Computed values

Q: What does HSE06 give for Cd2HgZnSe4 (Cm)?
A: The mean distance between the selenium site and the 4 closest atoms is 2.618 angstrom.